| compound | system | theory | remark | result |
|---|---|---|---|---|
| amorphous In-Ga-Zn-O (In:Ga:Zn = 2:1:3) | O atom (bonded to 2 In and 2 Zn at 2.00 to 2.26 Å), defect-free quenched configuration #4 | HSE06 on r²SCAN geometries | such values missed their lab check; a learned potential made the glass | electric quadrupole coupling constant C_Q of the O-17 nucleus 2.45 MHz |
| amorphous Ga-Zn oxide (Ga:Zn = 1:1) | O atom (bonded to 1 Ga and 3 Zn; 3.87 Å from the defect) at an O vacancy holding one H (charge +1; as H on metal; the missing O was bonded to 1 Ga and 3 Zn; nearest metals Zn at 1.7 Å, Zn at 2.0 Å, Ga at 2.1 Å, Zn at 2.9 Å and Ga at 3.4 Å) | r2SCAN | such values missed their lab check; a learned potential made the glass | electric quadrupole coupling constant C_Q of the O-17 nucleus -4.10 MHz; quadrupolar asymmetry parameter η_Q 0.27 |
| amorphous In-Ga-O with In:Ga = 1:1 | O atom (bonded to 2 In and 1 Ga; 2.99 Å from the defect) at interstitial H (charge -1; as H on metal; nearest metals Ga at 1.5 Å, Ga at 1.7 Å, Ga at 2.9 Å, In at 3.0 Å and In at 3.3 Å) | LAK on r²SCAN geometries | such values missed their lab check; a learned potential made the glass; usually not the lowest form at this charge | electric quadrupole coupling constant C_Q of the O-17 nucleus 4.45 MHz |
| amorphous In-Ga-Zn-O (In:Ga:Zn = 3:1:1) | O atom (bonded to 2 In, 1 Ga and 1 Zn at 1.80 to 2.26 Å), defect-free quenched configuration #5 | r2SCAN | such values missed their lab check; a learned potential made the glass | electric quadrupole coupling constant C_Q of the O-17 nucleus -2.25 MHz; quadrupolar asymmetry parameter η_Q 0.57 |
| amorphous In-Ga-Zn-O (In:Ga:Zn = 1:3:2) | O atom (bonded to 1 In, 1 Ga and 1 Zn; 1.80 Å from the defect) at interstitial H (charge +1; as a hydroxyl; nearest metals Zn at 2.3 Å, In at 2.6 Å, Ga at 2.8 Å, Zn at 2.9 Å and Ga at 2.9 Å) | HSE06 on r²SCAN geometries | such values missed their lab check; a learned potential made the glass; includes a lasting rearrangement of the glass | electric quadrupole coupling constant C_Q of the O-17 nucleus 3.94 MHz |
| amorphous In-Ga oxide (In:Ga = 1:5) | O atom (bonded to 1 In and 2 Ga; 3.81 Å from the defect) at an O vacancy holding one H (charge +1; as H on metal; the missing O was bonded to 3 Ga; nearest metals Ga at 1.8 Å, Ga at 1.9 Å, Ga at 2.2 Å, Ga at 3.6 Å and Ga at 3.8 Å) | HSE06 on r²SCAN geometries | such values missed their lab check; a learned potential made the glass | electric quadrupole coupling constant C_Q of the O-17 nucleus 5.11 MHz |
| low-density amorphous InGaZnO₄ (5.53 g/cm³) | O atom (bonded to 1 In, 1 Ga and 1 Zn; 3.37 Å from the defect) at two interstitial H from a split H2 (charge 0; as one H on metal and a hydroxyl; the metals nearest to either H are Zn at 1.7 Å, Zn at 1.7 Å, Zn at 2.3 Å, Ga at 2.4 Å and Ga at 2.6 Å) | r2SCAN | such values missed their lab check; a learned potential made the glass | electric quadrupole coupling constant C_Q of the O-17 nucleus 4.80 MHz; quadrupolar asymmetry parameter η_Q 0.59 |
| amorphous Ga-Zn-O with Ga:Zn = 1:2 | O atom (neighbours Ga at 1.84 Å (which has 4 O), Zn at 1.92 Å (4 O), Zn at 2.15 Å (4 O), Zn at 2.32 Å (4 O); 2.53 Å from the defect) at an O vacancy holding one H (charge +1; as H on metal; the missing O was bonded to 4 Zn; nearest metals Zn at 1.7 Å, Zn at 2.0 Å, Zn at 2.2 Å, Zn at 2.7 Å and Zn at 3.2 Å) | HSE06 on r²SCAN geometries | such values missed their lab check; a learned potential made the glass; the sign means little, as η is near 1 | electric quadrupole coupling constant C_Q of the O-17 nucleus -2.86 MHz; quadrupolar asymmetry parameter η_Q 0.98 |
| amorphous In-Ga-Zn-O (In:Ga:Zn = 1:2:1) | O atom (bonded to 1 In, 1 Ga and 1 Zn at 1.89 to 2.05 Å), defect-free quenched configuration #7 | HSE06 on r²SCAN geometries | such values missed their lab check; a learned potential made the glass | electric quadrupole coupling constant C_Q of the O-17 nucleus 5.21 MHz |
| amorphous In-Zn-O with In:Zn = 1:2 | O atom (bonded to 2 In and 2 Zn; 3.55 Å from the defect) at interstitial H (charge -1; as a hydroxyl; nearest metals Zn at 2.5 Å, In at 2.8 Å, Zn at 2.9 Å, Zn at 3.1 Å and In at 3.1 Å) | HSE06 on r²SCAN geometries | such values missed their lab check; a learned potential made the glass; it may ionize in a larger cell; metals trap two of the electrons, and in HSE06 such forms are almost never as stable as charge +1 | electric quadrupole coupling constant C_Q of the O-17 nucleus -2.55 MHz |
| amorphous In-Zn-O with In:Zn = 2:1 | O atom (bonded to 3 In; 2.53 Å from the defect) at an O vacancy (charge 0; the missing O was bonded to 4 In; nearest metals In at 2.0 Å, In at 2.0 Å, In at 2.5 Å, In at 2.6 Å and In at 3.3 Å) | r2SCAN | such values missed their lab check; a learned potential made the glass; it may ionize in a larger cell; includes a lasting rearrangement of the glass | electric quadrupole coupling constant C_Q of the O-17 nucleus 4.86 MHz; quadrupolar asymmetry parameter η_Q 0.43 |
| amorphous In-Ga-Zn-O (In:Ga:Zn = 2:3:1) | O atom (bonded to 1 In and 2 Ga; 3.92 Å from the defect) (the lower in coupling of 2 such) at interstitial H (charge -1; as a hydroxyl; nearest metals Zn at 2.3 Å, Ga at 2.5 Å, In at 2.7 Å, In at 3.0 Å and Ga at 3.1 Å) | LAK on r²SCAN geometries | such values missed their lab check; a learned potential made the glass; it may ionize in a larger cell; metals trap two of the electrons, and in HSE06 such forms are almost never as stable as charge +1; includes a lasting rearrangement of the glass | electric quadrupole coupling constant C_Q of the O-17 nucleus 3.81 MHz |
| amorphous In-Ga-Zn-O (In:Ga:Zn = 2:1:2) | O atom (bonded to 2 Ga and 1 Zn; 2.65 Å from the defect) at an O vacancy holding one H (charge +1; as H on metal; the missing O was bonded to 2 In and 1 Zn; nearest metals In at 2.0 Å, Zn at 2.1 Å, In at 2.1 Å, Zn at 2.9 Å and Ga at 3.6 Å) | r2SCAN | such values missed their lab check; a learned potential made the glass | electric quadrupole coupling constant C_Q of the O-17 nucleus 6.08 MHz; quadrupolar asymmetry parameter η_Q 0.49 |
| amorphous In-Ga-Zn-O (In:Ga:Zn = 1:1:4) | O atom (bonded to 1 Ga and 2 Zn; 3.12 Å from the defect) at an O vacancy (charge 0; the missing O was bonded to 4 Zn; nearest metals Zn at 1.6 Å, Zn at 1.7 Å, Zn at 1.8 Å, Zn at 1.8 Å and Ga at 3.5 Å) | r2SCAN | such values missed their lab check; a learned potential made the glass | electric quadrupole coupling constant C_Q of the O-17 nucleus 3.04 MHz; quadrupolar asymmetry parameter η_Q 0.86 |
| amorphous In-Ga-Zn oxide (In:Ga:Zn = 3:2:1) | O atom (bonded to 2 In, 1 Ga and 1 Zn; 3.26 Å from the defect) at an O vacancy with one H 6.8 Å away (charge +1; as H on metal; the missing O was bonded to 2 In, 1 Ga and 1 Zn; the metals nearest to the vacant site are Zn at 1.9 Å, In at 1.9 Å, Ga at 2.3 Å, In at 2.5 Å and In at 3.4 Å) | r2SCAN | such values missed their lab check; a learned potential made the glass; includes a lasting rearrangement of the glass | electric quadrupole coupling constant C_Q of the O-17 nucleus 4.70 MHz; quadrupolar asymmetry parameter η_Q 0.22 |
| amorphous In-Zn-O with In:Zn = 1:5 | O atom (neighbours Zn at 1.95 Å (which has 4 O), Zn at 1.98 Å (4 O), In at 2.13 Å (5 O), In at 2.28 Å (5 O); 2.48 Å from the defect) at an O vacancy (charge 0; the missing O was bonded to 2 In and 2 Zn; nearest metals Zn at 1.7 Å, In at 1.9 Å, In at 2.3 Å, Zn at 2.3 Å and Zn at 2.9 Å) | LAK on r²SCAN geometries | such values missed their lab check; a learned potential made the glass; it may ionize in a larger cell | electric quadrupole coupling constant C_Q of the O-17 nucleus -1.69 MHz; quadrupolar asymmetry parameter η_Q 0.09 |
| amorphous In-Zn-O with In:Zn = 1:3 | O atom (bonded to 4 Zn; 3.92 Å from the defect) at interstitial H (charge -1; as a hydroxyl; nearest metals Zn at 2.4 Å, Zn at 2.7 Å, Zn at 2.7 Å, In at 2.8 Å and In at 2.9 Å) | r2SCAN | such values missed their lab check; a learned potential made the glass; it may ionize in a larger cell; metals trap two of the electrons, and in HSE06 such forms are almost never as stable as charge +1; includes a lasting rearrangement of the glass | electric quadrupole coupling constant C_Q of the O-17 nucleus 1.58 MHz; quadrupolar asymmetry parameter η_Q 0.41 |
| non-crystalline In₂O₃ | O atom (bonded to 4 In; 3.44 Å from the defect) at interstitial H (charge -1; as a hydroxyl; nearest metals In at 2.5 Å, In at 2.6 Å, In at 2.8 Å, In at 2.9 Å and In at 3.3 Å) | HSE06 on r²SCAN geometries | such values missed their lab check; a learned potential made the glass; it may ionize in a larger cell; metals trap two of the electrons, and in HSE06 such forms are almost never as stable as charge +1 | electric quadrupole coupling constant C_Q of the O-17 nucleus 1.41 MHz |
| amorphous In-Ga-O with In:Ga = 3:1 | O atom (bonded to 3 In; 2.44 Å from the defect) at an O vacancy holding two H (charge +2; as one H on metal and a hydroxyl; the missing O was bonded to 3 In and 1 Ga; nearest metals Ga at 2.0 Å, In at 2.1 Å, In at 2.2 Å, In at 2.4 Å and In at 3.6 Å) | LAK on r²SCAN geometries | such values missed their lab check; a learned potential made the glass | electric quadrupole coupling constant C_Q of the O-17 nucleus 3.73 MHz |
| amorphous In-Ga-Zn-O (In:Ga:Zn = 1:4:1) | O atom (bonded to 3 Ga; 1.55 Å from the defect) at interstitial H (charge -1; as a hydroxyl; nearest metals Ga at 2.5 Å, Zn at 2.5 Å, Ga at 2.5 Å, Ga at 2.5 Å and Ga at 2.7 Å) | HSE06 on r²SCAN geometries | such values missed their lab check; a learned potential made the glass; metals trap two of the electrons, and in HSE06 such forms are almost never as stable as charge +1; includes a lasting rearrangement of the glass | electric quadrupole coupling constant C_Q of the O-17 nucleus 4.67 MHz |
| amorphous Ga-Zn oxide (Ga:Zn = 5:1) | O atom (bonded to 2 Ga; to 2 Ga and 1 Zn without the defect; 1.47 Å from the defect) at interstitial H (charge +1; as a hydroxyl; nearest metals Ga at 2.3 Å, Zn at 2.3 Å, Ga at 2.7 Å, Ga at 3.0 Å and Ga at 3.6 Å) | LAK on r²SCAN geometries | such values missed their lab check; a learned potential made the glass; the sign means little, as η is near 1 | electric quadrupole coupling constant C_Q of the O-17 nucleus -5.15 MHz |
| amorphous In-Ga-Zn-O (In:Ga:Zn = 5:1:6) | O atom (bonded to 2 In and 2 Zn; 2.88 Å from the defect) at an O vacancy with one H 2.6 Å away (charge -1; as H on metal; the missing O was bonded to 2 In and 2 Zn; the metals nearest to the vacant site are In at 1.6 Å, In at 1.9 Å, Zn at 2.6 Å, Zn at 2.7 Å and Zn at 2.9 Å) | LAK on r²SCAN geometries | such values missed their lab check; a learned potential made the glass; it may ionize in a larger cell; metals trap two of the electrons, and in HSE06 such forms are almost never as stable as charge +1 | electric quadrupole coupling constant C_Q of the O-17 nucleus 1.50 MHz |
| amorphous In-Ga-Zn-O (In:Ga:Zn = 4:1:1) | O atom (bonded to 1 In and 2 Ga at 1.80 to 2.08 Å), defect-free quenched configuration #6 | r2SCAN | such values missed their lab check; a learned potential made the glass | electric quadrupole coupling constant C_Q of the O-17 nucleus 5.42 MHz; quadrupolar asymmetry parameter η_Q 0.06 |
| amorphous In-Ga-O with In:Ga = 2:1 | O atom (bonded to 3 In and 1 Ga at 1.92 to 2.25 Å), defect-free quenched configuration #7 | r2SCAN | such values missed their lab check; a learned potential made the glass | electric quadrupole coupling constant C_Q of the O-17 nucleus -1.81 MHz; quadrupolar asymmetry parameter η_Q 0.32 |
| amorphous In-Ga-Zn-O (In:Ga:Zn = 1:1:2) | O atom (bonded to 2 In and 1 Ga; 3.68 Å from the defect) at interstitial H (charge +1; as a hydroxyl; nearest metals Zn at 2.4 Å, In at 2.6 Å, In at 2.7 Å, Zn at 2.9 Å and Zn at 3.0 Å) | LAK on r²SCAN geometries | such values missed their lab check; a learned potential made the glass; the sign means little, as η is near 1 | electric quadrupole coupling constant C_Q of the O-17 nucleus -3.64 MHz |
| amorphous In-Ga-Zn oxide (In:Ga:Zn = 1:3:6) | O atom (bonded to 1 Ga and 2 Zn; 3.17 Å from the defect) at interstitial H (charge -1; as H on metal; nearest metals Zn at 1.6 Å, Zn at 1.9 Å, Zn at 2.7 Å, Ga at 2.9 Å and Zn at 3.3 Å) | HSE06 on r²SCAN geometries | such values missed their lab check; a learned potential made the glass; usually not the lowest form at this charge; includes a lasting rearrangement of the glass | electric quadrupole coupling constant C_Q of the O-17 nucleus 5.44 MHz |
| amorphous In-Zn oxide (In:Zn = 1:1) | O atom (bonded to 2 In and 2 Zn; 3.75 Å from the defect) at an O vacancy with one H 2.2 Å away (charge -1; as H on metal; the missing O was bonded to 2 In and 1 Zn; the metals nearest to the vacant site are Zn at 1.7 Å, In at 1.7 Å, In at 1.9 Å, Zn at 3.1 Å and Zn at 3.5 Å) | LAK on r²SCAN geometries | such values missed their lab check; a learned potential made the glass; it may ionize in a larger cell; metals trap two of the electrons, and in HSE06 such forms are almost never as stable as charge +1 | electric quadrupole coupling constant C_Q of the O-17 nucleus -2.33 MHz |
| amorphous In-Ga-O with In:Ga = 1:2 | O atom (bonded to 1 In and 2 Ga; 2.49 Å from the defect) at interstitial H (charge -1; as a hydroxyl; nearest metals Ga at 2.5 Å, Ga at 2.6 Å, In at 2.7 Å, In at 3.2 Å and Ga at 3.2 Å) | r2SCAN | such values missed their lab check; a learned potential made the glass; metals trap two of the electrons, and in HSE06 such forms are almost never as stable as charge +1 | electric quadrupole coupling constant C_Q of the O-17 nucleus 5.08 MHz; quadrupolar asymmetry parameter η_Q 0.34 |
| amorphous In-Ga-Zn-O (In:Ga:Zn = 2:1:1) | O atom (bonded to 3 In and 1 Ga; 3.28 Å from the defect) at an O vacancy holding two H (charge +2; as one H on metal and a hydroxyl; the missing O was bonded to 1 In, 2 Ga and 1 Zn; nearest metals Ga at 1.7 Å, Zn at 2.0 Å, In at 2.2 Å, Ga at 2.9 Å and In at 3.8 Å) | r2SCAN | such values missed their lab check; a learned potential made the glass | electric quadrupole coupling constant C_Q of the O-17 nucleus -3.60 MHz; quadrupolar asymmetry parameter η_Q 0.83 |
| amorphous Ga2O3 | O atom (bonded to 3 Ga at 1.83 to 1.89 Å) (the 2nd highest in coupling of 3 such), defect-free, quenched sample 6 | r2SCAN | such values missed their lab check; a learned potential made the glass | electric quadrupole coupling constant C_Q of the O-17 nucleus 6.26 MHz; quadrupolar asymmetry parameter η_Q 0.09 |
| amorphous In-Ga-Zn oxide (In:Ga:Zn = 3:1:2) | O atom (bonded to 3 In and 1 Zn; 1.93 Å from the defect) at interstitial H (charge -1; as a hydroxyl; nearest metals In at 2.5 Å, In at 2.6 Å, Zn at 2.6 Å, Zn at 2.7 Å and Zn at 2.7 Å) | HSE06 on r²SCAN geometries | such values missed their lab check; a learned potential made the glass; metals trap two of the electrons, and in HSE06 such forms are almost never as stable as charge +1; includes a lasting rearrangement of the glass | electric quadrupole coupling constant C_Q of the O-17 nucleus -2.32 MHz |